Relaxed structures from a DFT study of O on As's site next to O on As's site in AlAs (F-43m)

They can include metastable forms, forms that only their symmetry keeps from distorting, and reference structures, such as a clean host or a free molecule. Many lattices were held, and may come from another functional. Learned potentials proposed many of the starting structures, and made any amorphous part.

A supercell with the defect (32 Al, 30 As and 2 O atoms, charge +2), relaxed in r2SCAN:
64
Lattice="0 0 11.3573 0 11.3574 0 -11.3574 0 0" pbc="T T T"
Al -8.538 2.818 0.019
Al -2.854 2.854 0
Al -5.681 5.681 0.031
Al -2.818 8.539 0.019
Al -5.677 0 0.078
Al 0 5.677 0.078
As -9.988 1.372 1.412
As -7.122 4.246 1.428
As -4.246 7.122 1.428
As -1.372 9.989 1.413
As -4.169 1.419 1.508
As -1.419 4.169 1.508
As -9.942 7.192 1.507
As -7.192 9.942 1.507
Al -5.749 2.763 2.832
Al -8.605 5.611 2.834
Al -2.763 5.749 2.832
Al -5.611 8.605 2.834
Al -2.512 0.161 2.932
Al -0.16 2.513 2.932
Al -11.199 8.845 2.931
Al -8.845 11.199 2.931
O -1.044 1.046 3.834
O -10.317 10.316 3.83
As -7.237 1.313 4.224
As -10.051 4.119 4.228
As -4.297 4.297 4.194
As -7.074 7.074 4.193
As -1.313 7.237 4.224
As -4.118 10.052 4.228
Al 0 0 5.033
Al -5.678 0.004 5.59
Al -0.004 5.678 5.59
Al -8.536 2.821 5.665
Al -5.683 5.684 5.709
Al -2.82 8.536 5.665
Al -3.183 3.183 5.993
Al -8.181 8.181 5.993
As -10.046 1.314 6.855
As -1.314 10.047 6.855
As -4.317 1.396 7.109
As -7.12 4.242 7.096
As -1.396 4.317 7.109
As -9.962 7.041 7.103
As -4.241 7.12 7.096
As -7.04 9.962 7.104
Al -2.769 0.002 8.438
Al -0.002 2.768 8.438
Al -11.353 8.587 8.436
Al -8.587 11.353 8.436
Al -5.727 2.842 8.569
Al -8.517 5.632 8.569
Al -2.842 5.727 8.569
Al -5.631 8.517 8.569
As -7.142 1.38 9.943
As -1.434 1.435 9.898
As -9.978 4.218 9.944
As -4.273 4.273 9.945
As -7.088 7.088 9.944
As -1.38 7.143 9.943
As -9.923 9.924 9.896
As -4.218 9.978 9.944
Al -11.356 11.356 11.279
Al -8.505 8.505 11.356

A supercell with the defect (32 Al, 30 As and 2 O atoms, charge +2), relaxed in HSE06:
64
Lattice="0 0 11.3573 0 11.3574 0 -11.3574 0 0" pbc="T T T"
Al -8.538 2.819 0.019
Al -2.856 2.856 0.001
Al -5.681 5.681 0.032
Al -8.504 8.504 -0.001
Al -2.819 8.538 0.019
Al -5.677 0 0.078
Al 0 5.677 0.078
As -9.989 1.372 1.409
As -7.122 4.247 1.429
As -4.247 7.122 1.429
As -1.372 9.989 1.409
As -4.171 1.419 1.508
As -1.419 4.171 1.508
As -9.942 7.191 1.507
As -7.191 9.942 1.507
Al -5.752 2.761 2.834
Al -8.607 5.609 2.837
Al -2.761 5.752 2.834
Al -5.609 8.606 2.837
Al -2.511 0.161 2.928
Al -0.162 2.511 2.928
Al -11.198 8.847 2.927
Al -8.846 11.198 2.927
O -1.046 1.046 3.827
O -10.315 10.315 3.822
As -7.24 1.311 4.224
As -10.053 4.114 4.228
As -4.3 4.3 4.192
As -7.072 7.072 4.191
As -1.311 7.24 4.224
As -4.115 10.053 4.229
Al 0 0 5.021
Al -5.678 0.004 5.589
Al -0.003 5.678 5.588
Al -8.535 2.82 5.667
Al -5.683 5.683 5.708
Al -2.82 8.535 5.667
Al -3.194 3.194 6.003
Al -8.17 8.17 6.003
As -10.048 1.312 6.85
As -1.312 10.048 6.85
As -4.321 1.395 7.114
As -7.119 4.243 7.096
As -1.395 4.321 7.114
As -9.963 7.037 7.108
As -4.242 7.119 7.096
As -7.036 9.963 7.109
Al -2.766 0.001 8.437
Al -0.001 2.766 8.436
Al -11.354 8.589 8.434
Al -8.589 11.353 8.435
Al -5.729 2.841 8.572
Al -8.518 5.629 8.572
Al -2.841 5.729 8.572
Al -5.628 8.517 8.572
As -7.144 1.378 9.943
As -1.436 1.437 9.898
As -9.979 4.216 9.945
As -4.275 4.275 9.945
As -7.088 7.089 9.943
As -1.378 7.145 9.944
As -9.923 9.923 9.896
As -4.215 9.98 9.945
Al 0.001 -0.001 11.276

A supercell with the defect (32 Al, 30 As and 2 O atoms, charge +2), relaxed in PBEsol:
64
Lattice="0 0 11.3573 0 11.3574 0 -11.3574 0 0" pbc="T T T"
Al -8.537 2.818 0.018
Al -2.858 2.858 0.002
Al -5.682 5.682 0.029
Al -8.501 8.501 0
Al -2.818 8.537 0.018
Al -5.677 -0.001 0.082
Al 0 5.676 0.082
As -9.988 1.373 1.413
As -7.123 4.249 1.425
As -4.249 7.123 1.425
As -1.373 9.988 1.413
As -4.168 1.415 1.511
As -1.415 4.168 1.511
As -9.945 7.194 1.509
As -7.194 9.945 1.509
Al -5.755 2.759 2.83
Al -8.612 5.604 2.834
Al -2.759 5.756 2.83
Al -5.605 8.611 2.834
Al -2.508 0.165 2.937
Al -0.166 2.507 2.937
Al -11.194 8.848 2.936
Al -8.848 11.194 2.936
O -1.05 1.05 3.843
O -10.313 10.312 3.835
As -7.244 1.311 4.221
As -10.055 4.109 4.227
As -4.302 4.303 4.18
As -7.074 7.073 4.177
As -1.311 7.244 4.221
As -4.109 10.055 4.227
Al 0 0 5.032
Al -5.677 0.006 5.584
Al -0.006 5.677 5.584
Al -8.533 2.821 5.67
Al -5.686 5.686 5.705
Al -2.82 8.533 5.669
Al -3.192 3.193 5.995
Al -8.174 8.175 5.995
As -10.05 1.308 6.85
As -1.309 10.051 6.85
As -4.32 1.391 7.114
As -7.118 4.244 7.096
As -1.39 4.32 7.114
As -9.966 7.035 7.105
As -4.243 7.118 7.095
As -7.033 9.967 7.106
Al -2.761 0 8.436
Al 0.001 2.761 8.436
Al -11.353 8.591 8.433
Al -8.59 11.353 8.433
Al -5.728 2.84 8.569
Al -8.519 5.63 8.569
Al -2.84 5.727 8.569
Al -5.628 8.519 8.569
As -7.145 1.375 9.943
As -1.438 1.439 9.902
As -9.983 4.215 9.944
As -4.276 4.276 9.942
As -7.088 7.088 9.938
As -1.374 7.145 9.943
As -9.919 9.92 9.899
As -4.215 9.983 9.945
Al -11.355 11.355 11.277

A supercell with the defect (32 Al, 30 As and 2 O atoms, charge +2), relaxed in RPBE:
64
Lattice="0 0 11.3573 0 11.3574 0 -11.3574 0 0" pbc="T T T"
Al -8.538 2.818 0.015
Al -2.858 2.858 0.003
Al -5.683 5.683 0.025
Al -8.503 8.502 0.001
Al -2.818 8.538 0.015
Al -5.677 0 0.08
Al 0 5.677 0.08
As -9.985 1.374 1.419
As -7.122 4.249 1.422
As -4.248 7.123 1.422
As -1.373 9.986 1.419
As -4.17 1.413 1.51
As -1.413 4.169 1.51
As -9.946 7.192 1.508
As -7.192 9.946 1.508
Al -5.755 2.76 2.828
Al -8.61 5.605 2.833
Al -2.759 5.755 2.827
Al -5.605 8.61 2.833
Al -2.517 0.164 2.942
Al -0.164 2.517 2.942
Al -11.194 8.839 2.941
Al -8.838 11.194 2.941
O -1.064 1.065 3.869
O -10.295 10.295 3.865
As -7.239 1.313 4.221
As -10.051 4.113 4.228
As -4.299 4.3 4.175
As -7.076 7.076 4.174
As -1.313 7.239 4.221
As -4.113 10.051 4.227
Al 0 0 5.055
Al -5.676 0.006 5.583
Al -0.006 5.676 5.583
Al -8.533 2.821 5.67
Al -5.685 5.685 5.699
Al -2.821 8.533 5.67
Al -3.181 3.182 5.982
Al -8.187 8.188 5.98
As -10.049 1.31 6.856
As -1.31 10.05 6.856
As -4.313 1.389 7.108
As -7.117 4.244 7.093
As -1.388 4.313 7.108
As -9.971 7.042 7.098
As -4.243 7.117 7.093
As -7.041 9.97 7.099
Al -11.355 2.761 8.439
Al -11.356 8.592 8.435
Al -8.591 11.356 8.435
Al -2.762 11.356 8.439
Al -5.723 2.839 8.563
Al -8.521 5.635 8.561
Al -2.839 5.722 8.563
Al -5.634 8.521 8.562
As -7.142 1.376 9.94
As -1.438 1.438 9.904
As -9.982 4.219 9.942
As -4.274 4.274 9.941
As -7.09 7.09 9.937
As -1.376 7.142 9.939
As -9.921 9.921 9.901
As -4.218 9.982 9.942
Al -11.356 11.356 11.283
